Computed values

formula; space group; theory; bulk modulus [GPa]
TiSiC2; P63mc; GGA-PBEsol; 186